Simulation summary

Mg1 O10 V4 (P-1)
functional: Boltzmann equation in r2SCAN+U
remark: without scattering by spins
ratio of maximum to minimum directional lattice thermal conductivity at 300 K from the Boltzmann transport equation with r2SCAN+U: 1.52
lattice thermal conductivity along the least conductive direction at 300 K (BTE, r2SCAN+U): 6.98 W m-1 K-1
Tr(κ_ph)/3 at 300 K from the phonon Boltzmann equation at the r2SCAN+U level: 9.01 W m-1 K-1

NpTi2O6 (C2/m)
functional: Boltzmann equation in r2SCAN+U
remark: without scattering by spins
ratio of maximum to minimum directional lattice thermal conductivity at 300 K from the Boltzmann transport equation with r2SCAN+U: 1.51
lattice thermal conductivity along the least conductive direction at 300 K (BTE, r2SCAN+U): 6.28 W m-1 K-1
average κ_lat (r2SCAN+U, 300 K): 7.50 W m-1 K-1